Q: What does PBEsol on r2SCAN geometries give for cadmium diffusion via vacancies in Ni2Al3 (P-3m1, trigonal) (starting from Cd on Ni's site and a vacancy of Ni, whose lowest pair has Cd moved to Al's site) (remark: not checked against measurements; the host rearranges differently round the pair and the lone vacancy)?
A: The binding energy of the solute–vacancy pair (positive values mean binding) is 0.25 eV.

Q: What does PBEsol + transition-state theory with r2SCAN vibrations give for interstitial Re in Al6Re (Cmcm) (remark: the same calculation in r2SCAN missed its lab check on diffusion in compounds; a lower path may exist)?
A: The log10 of the defect diffusion coefficient along the b axis in cm²/s at 300 °C is -14.9.

Q: What does rev-vdW-DF2//r2SCAN+rVV10 give for the reaction Br* + H* → HBr(g) (recombinative desorption) at the two atoms of one dimer (Ge-Br and Ge-H) on 2×1-reconstructed Ge(001), otherwise Cl-terminated (2.56 nm² cell) (remark: not checked against measurements)?
A: The ΔE_rxn (separated products) is 1.71 eV, the pre-desorption reaction energy (to adsorbed products) is 1.16 eV and the ΔE_des of the gaseous product is 0.54 eV.

Q: What does HSE06 on r2SCAN geometries give for an O atom (bonded to 3 In and 1 Zn at 2.09 to 2.16 Å) in amorphous In-Zn oxide (In:Zn = 5:1) (defect-free, quenched sample 4) (remark: such values missed their lab check; a learned potential made the glass)?
A: The ¹⁷O QCC (C_Q) is -3.24 MHz.

Q: What does DD-r2SCAN give for Cu incorporated on the B sublattice in zinc blende BAs (spin-polarized, total moment 2 μB at charge state 0 and 1 μB at charge state -1) (remark: the spin is unsure; such values missed their lab check)?
A: The classical (Franck-Condon) emission energy for radiative electron capture at charge 0 is 1.34 eV, the E_opt (vertical), electron photoionization to the conduction band from charge -1 is 1.51 eV, the vertical emission energy for radiative capture of a hole by the defect in charge state -1 is 0.37 eV and the vertical photoionization energy for hole emission from charge state 0 is 0.55 eV.

Q: What does DFT (PBEsol) give for the band of the Si-H stretch of SiH bonded to three Si (4 modes per cell) beside the reacting site before the step SnCl4(g) → SnCl3* + Cl* (at two bonded surface atoms (bare Si and bare Si)) on otherwise H-terminated Si(110) (1.3 nm² cell) (remark: not checked against measurements; rough, from few k-points)?
A: The per-cell infrared absorption intensity summed over x and y in the surface plane is 280 km/mol.

Q: What does rev-vdW-DF2 give for MoOCl4* → MoCl4* + O* on Mo(110) precovered with 7.1 CH3/nm² (1.12 nm² cell) (remark: this method missed its lab check on clean surfaces' barriers; the barrier may be too high, as the path starts above the reactants' lowest state; the layer rearranges into a higher form than its reference, and a lower one may exist; any barrier to entering the layer is left out)?
A: The E_TS − E(gas-phase reactant) is -2.22 eV.

Q: What does binary-encounter-Bethe (BEB) theory on G0W0 levels//ωB97X-D3(BJ) give for gaseous SrCl (name: strontium monochloride) (remark: this method missed its lab check)?
A: The total electron-impact ionization cross section at the peak is 9.41 Å².

Q: What does HISS + one-dimensional multiphonon theory with HSE06 coupling give for the magnesium-hydrogen pair (Mg_Al–H_i) in corundum (Al2O3) (net spin 1 μB at charge -1 and 0 μB at charge -2, in a metastable form at charge -1) (remark: one charge is never the lowest (negative U); the pair isn't bound at some charges; such values missed their lab check badly, and real capture can be far faster)?
A: The direct multiphonon-emission cross section for conduction-band electron capture at room temperature, q = -1 is 1.3e-16 cm².

Task: estimate the G0W0@ωB97X-D3(BJ)//ωB97X-D3(BJ) result for gaseous WOCl4(py) (name: tetrachlorooxo(pyridine)tungsten) (remark: not checked against measurements).
Answer: BE of occupied level 13 (levels counted from the highest, degeneracies grouped) 14.1 eV, BE of occupied level 14 (levels counted from the highest, degeneracies grouped) 14.3 eV, BE of occupied level 15 (levels counted from the highest, degeneracies grouped) 14.3 eV, BE of occupied level 16 (levels counted from the highest, degeneracies grouped) 14.8 eV, BE of occupied level 17 (levels counted from the highest, degeneracies grouped) 14.9 eV and BE of occupied level 18 (levels counted from the highest, degeneracies grouped) 15.5 eV

Task: estimate the r2SCAN + harmonic transition-state theory result for an As dangling bond, one As, one Ga and one In backbond, near the Al2O3/In0.5Ga0.5As(001) interface with As-terminated In0.5Ga0.5As (1.4 Å into the In0.5Ga0.5As from interface 2, the lower As-terminated (001) face of In0.5Ga0.5As against Al2O3, total charge 0, reaction: among the atoms of As-H + HCl, a step that breaks As-H, As-H and Ga-As and forms As-As and H-H) (remark: one path at one site in one model; a more direct path may be much lower; only H's modes are counted, with one too many at the saddle; no tunnelling; not checked against measurements).
Answer: KIE (k_H/k_D) of the forward reaction at 125 °C 2.0, KIE (k_H/k_D) of the forward reaction at 400 °C 1.4, kinetic isotope effect on the reverse rate constant, k_H/k_D, at 125 °C 2.1 and kinetic isotope effect on the reverse rate constant, k_H/k_D, at 400 °C 1.7

Q: What does harmonic transition-state theory on optB88-vdW//rev-vdW-DF2 give for the reaction N2H4* → 2 NH2* on Ir(211) precovered with 1.6 acac per nm² (1.82 nm² cell, acac: acetylacetonate) (remark: the same calculation in rev-vdW-DF2 missed its lab check on clean surfaces' barriers; the layer rearranges into a higher form than its reference, and a lower one may exist; the layer has a lower arrangement that the search missed; the search may have missed a lower arrangement of the layer)?
A: The log10 k_f(200 °C) in s⁻¹ is 11.2, the log10 k_f(300 °C) in s⁻¹ is 11.6 and the log10 k_f(400 °C) in s⁻¹ is 11.9.

Q: What does r2SCAN+rVV10 give for the reaction O-VO(OiPr)2* → O-VHO(OiPr)* + Me2C=O (β-hydride elimination; following O-H* + VO(OiPr)3 → O-VO(OiPr)2* + iPrOH; the grafted V is bonded to one O of the surface) on α-cristobalite SiO2(101) surface with a single-silanol density of 4.9 nm⁻² (1.63 nm² cell) (remark: not checked against measurements)?
A: The E_act is 2.00 eV, the reverse reaction barrier relative to the adsorbed product state is 0.32 eV and the overall activation energy, largest rise from any state to a later one, with desorption included is 2.62 eV.

Task: estimate the r2SCAN meta-GGA result for an O atom (neighbours Zn at 1.94 Å (which has 4 O), Zn at 2.03 Å (5 O), In at 2.11 Å (5 O), Zn at 2.11 Å (3 O); 2.76 Å from the defect) at interstitial H (charge -1; as H on metal; nearest metals Zn at 1.6 Å, Zn at 1.9 Å, In at 2.2 Å, Zn at 3.0 Å and In at 3.4 Å) in indium zinc oxide (amorphous, 1 In per 2 Zn) (remark: not checked against measurements; a learned potential made the glass; usually not the lowest form at this charge; without the cell's charged background, about 0.2 eV higher per unit of positive charge; with the core hole its sign may differ).
Answer: ΔE_B(O 1s, initial state) with respect to the pristine-film O average 0.11 eV and defect-induced initial-state shift in the O 1s binding energy of the same atom -0.34 eV

Q: What does DD-RSH-CAM give for a chromium interstitial (Cr_i) in HfZrO4 (P2_1, monoclinic) (an ordered alloy) (remark: a lower state may be missing; this method missed its lab check on levels)?
A: The photoluminescence linewidth at room temperature for recombination of a valence-band hole with the defect in charge state +2 is 0.94 eV.

Task: estimate the r2SCAN+rVV10//rev-vdW-DF2 result for the reaction Al(CH3)3F* → Al(CH3)2F* + CH3* on Al-terminated D023-ZrAl3(110) (remark: the same calculation in rev-vdW-DF2 missed its lab check; no saddle was found on the path).
Answer: E_a along the proposed path (from the adsorbed reactant) 0.28 eV

Q: What does r2SCAN meta-GGA give for ZnO (P6_3mc, hexagonal) (wurtzite structure, in compression along [2-1-10], other stresses relaxed)?
A: The energy increase ΔE over the unstrained state at 0.8% compressive strain is 0.3 meV/atom, the energy increase ΔE over the unstrained state at 2% compressive strain is 1.8 meV/atom, the energy increase ΔE over the unstrained state at 4% compressive strain is 7.3 meV/atom, the energy increase ΔE over the unstrained state at 6% compressive strain is 16.9 meV/atom, the energy increase ΔE over the unstrained state at 8% compressive strain is 31.1 meV/atom and the energy increase ΔE over the unstrained state at 10% compressive strain is 50.4 meV/atom.

Task: estimate the r2SCAN meta-GGA result for a silicon self-interstitial (Si_i) in 3C-SiC (F-43m, cubic) (3C polytype, charge 0, C2v symmetry, local vibrational mode: the 3rd highest of 4, mostly of atoms other than the defect's Si, in a phonon gap).
Answer: higher of the kinetic energy distribution (KED) fractions for the 2 carbon atoms 2.00 Å from the defect's silicon 0.38, lesser of the fractional contributions to the mode kinetic energy from the 2 C neighbours 2.00 Å away from the Si of the defect 0.29, mode KE fraction on Si at 2.39 Å from the defect Si (maximum over 2 such atoms) 0.04 and fractional contribution to the mode kinetic energy from the lesser contributor of 2 silicon atoms 2.39 Å from the defect's silicon 0.03

Q: What does HSE06 hybrid DFT give for B on Si's site near the interface of SiO2 on Si3N4 (0.8 Å into the amorphous SiO2 from interface 2, at a site bonded to 1 N + 3 O) (remark: one site in one model; shallow levels aren't counted)?
A: The stable charge state at the VBM of amorphous Si3N4 is 0.00 e and the q(E_F = E_CBM), a-Si3N4 is -1 e.

Q: What does r2SCAN-D4/SMD//B3LYP-D4 give for the reaction of the F⁻ anion with Zr(OH)3–OZr(OH)3 (model compound for ZrO2) that cleaves the Zr–O linkage in water (2 further explicit waters, etchant at 1 mol/L, a path on which the metal first binds the new group) (remark: this method missed its lab check; includes the metal's uptake of water; the metal may hold too few waters; forms with a further bridge, which can be much lower, were left out)?
A: The ΔG of the product complex vs. separated reactants (25 °C) is -48.6 kJ/mol.

Task: estimate the PBEsol ΔSCF on r2SCAN geometries result for Ca on La's site next to Si on Al's site in rhombohedral LaAlO3 (R-3c) (charge 0, atom: Si with 6 O at 1.79 to 1.83 Å, part of the defect) (remark: such values missed their lab check; the frozen core may make Si's shifts 10 to 20% too large).
Answer: Si 2p XPS chemical shift vs. Si on the Al site (q = +1) -0.12 eV

Q: What does r2SCAN meta-GGA give for an In atom (bonded to 5 O; 3.42 Å from the defect) at interstitial H (charge +1; as a hydroxyl; nearest metals Ga at 2.3 Å, Ga at 2.6 Å, In at 2.7 Å, Zn at 3.2 Å and In at 3.2 Å) in amorphous oxide with a metal composition of In:Ga:Zn = 4:1:1 (remark: such values missed their lab check, which had only other elements; a learned potential made the glass)?
A: The C_Q (e²qQ/h) of ¹¹⁵In is 276 MHz and the quadrupole asymmetry parameter η is 0.27.

Task: estimate the r2SCAN+rVV10 result for Al,Cl-codoped monoclinic ZrO2 (P21/c) with Al on 6.25% of cation sites and Cl on 3.12% of anion sites (stress-free, one quasi-random Zr30Al2O62Cl2 cell) (remark: not checked against measurements).
Answer: bulk modulus K (VRH) 203 GPa and G_VRH 87 GPa

Q: What does r2SCAN meta-GGA give for Mn on W's site in WO3 (P21/c) (remark: this charge state isn't settled)?
A: The net atomic charge of Mn from Bader analysis, defect charge state +1 is 2.02 e.